Computed values

Sr3MoO6 [Cmc2_1, no. 36] was studied in r2SCAN, where its electronic permittivity equals 3.23, its lowest optical vibration at Γ equals 38 cm⁻¹, its highest vibration at Γ, with the longitudinal shift equals 904 cm⁻¹ and its mean frequency of the polar vibrations equals 105 cm⁻¹. Sr2Ti3O8 [Cmm2, no. 35] was studied in r2SCANh, where its electronic permittivity equals 4.93, its lowest optical vibration at Γ equals 74 cm⁻¹ and its highest vibration at Γ, with the longitudinal shift equals 873 cm⁻¹. Li2ZnS2 [P3m1] was studied in r2SCAN, where its electronic permittivity equals 4.74. MgNiGe2O6 [C2/c, no. 15] was studied in HSE06, on the structure from r2SCAN+U, where its electronic permittivity equals 3.40. Within r2SCANh, Ca4Al6O12Te [I-43m] is found to have an electronic permittivity of 2.81, a lowest optical vibration at Γ of 47 cm⁻¹ and a highest vibration at Γ, with the longitudinal shift of 924 cm⁻¹. PZT 75/25 (Pb4Zr3TiO12) [Pm, no. 6] was studied in HSE06, where its electronic permittivity equals 5.24, its lowest optical vibration at Γ equals 30 cm⁻¹ and its highest vibration at Γ, with the longitudinal shift equals 781 cm⁻¹. Within r2SCANh, SrZn2O3 [Immm, no. 71] is found to have an electronic permittivity of 3.92, a lowest optical vibration at Γ of 98 cm⁻¹ and a highest vibration at Γ, with the longitudinal shift of 660 cm⁻¹. Within r2SCAN, Ca3Al3N5 [P-1, no. 2] is found to have an electronic permittivity of 4.80, a lowest optical vibration at Γ of 89 cm⁻¹, a highest vibration at Γ, with the longitudinal shift of 873 cm⁻¹ and a mean frequency of the polar vibrations of 148 cm⁻¹. Al2Ge2O7 [C2/c, no. 15] was studied in r2SCAN, where its electronic permittivity equals 2.96, its lowest optical vibration at Γ equals 105 cm⁻¹, its highest vibration at Γ, with the longitudinal shift equals 1037 cm⁻¹ and its mean frequency of the polar vibrations equals 314 cm⁻¹. Within r2SCANh, Ba5Nb2O10 [Cmc21] is found to have an electronic permittivity of 3.90, a lowest optical vibration at Γ of -78 cm⁻¹ and a highest vibration at Γ, with the longitudinal shift of 806 cm⁻¹. Within HSE06, RbLuBeF6 [P21/m] is found to have an electronic permittivity of 2.10, a lowest optical vibration at Γ of 69 cm⁻¹ and a highest vibration at Γ, with the longitudinal shift of 919 cm⁻¹. ilmenite-type nickel titanium oxide was studied in HSE06, on the structure from r2SCAN+U, where its electronic permittivity equals 5.15. Zn4O(AsO4)2 [P2_1/c, no. 14] was studied in r2SCANh, where its electronic permittivity equals 3.35, its lowest optical vibration at Γ equals 65 cm⁻¹ and its highest vibration at Γ, with the longitudinal shift equals 930 cm⁻¹. Within HSE06, on the structure from r2SCAN+U, Ag2MnV2O7 [P-421m] is found to have an electronic permittivity of 3.65. Zn3SeS2 [Cc, no. 9] was studied in r2SCANh, where its electronic permittivity equals 5.47, its lowest optical vibration at Γ equals 66 cm⁻¹ and its highest vibration at Γ, with the longitudinal shift equals 342 cm⁻¹. CsBaCoF6 [F-43m] was studied in r2SCAN+U, where its electronic permittivity equals 2.46, its lowest optical vibration at Γ equals 62 cm⁻¹ and its highest vibration at Γ, with the longitudinal shift equals 604 cm⁻¹. Within r2SCANh, Y3In5O12 [Ia-3d] is found to have an electronic permittivity of 3.95, a lowest optical vibration at Γ of 62 cm⁻¹ and a highest vibration at Γ, with the longitudinal shift of 701 cm⁻¹. GaGeO3 [P-31m] was studied in r2SCAN, where its electronic permittivity equals 3.73, its lowest optical vibration at Γ equals 143 cm⁻¹, its highest vibration at Γ, with the longitudinal shift equals 788 cm⁻¹ and its mean frequency of the polar vibrations equals 305 cm⁻¹. Within r2SCAN, wolframite-type indium vanadate is found to have an electronic permittivity of 6.14, a lowest optical vibration of 93 cm⁻¹, a highest vibration at Γ, with the longitudinal shift of 864 cm⁻¹, a largest principal refractive index of 2.56 and a largest principal Born charge of V of 6.72 e. Within r2SCAN, Ga3VO7 [R3m, no. 160] is found to have an electronic permittivity of 3.88, a lowest optical vibration at Γ of 37 cm⁻¹ and a highest vibration at Γ, with the longitudinal shift of 1042 cm⁻¹. Within r2SCAN, Bi2Ga4O9 [P2_12_12, no. 18] is found to have an electronic permittivity of 4.32, a lowest optical vibration at Γ of 45 cm⁻¹, a highest vibration at Γ, with the longitudinal shift of 856 cm⁻¹ and a mean frequency of the polar vibrations of 138 cm⁻¹. Within r2SCANh, Ba5Ta2O10 [Cmc2_1, no. 36] is found to have an electronic permittivity of 3.78, a lowest optical vibration at Γ of -74 cm⁻¹ and a highest vibration at Γ, with the longitudinal shift of 816 cm⁻¹. Within r2SCAN, Zn2GeSe4 [I-42m, no. 121] is found to have an electronic permittivity of 6.70, a lowest optical vibration at Γ of 76 cm⁻¹, a highest vibration at Γ, with the longitudinal shift of 291 cm⁻¹ and a mean frequency of the polar vibrations of 147 cm⁻¹. Y2ZrO5 [Cmcm] was studied in r2SCAN, where its electronic permittivity equals 3.64, its lowest optical vibration at Γ equals 94 cm⁻¹ and its highest vibration at Γ, with the longitudinal shift equals 770 cm⁻¹.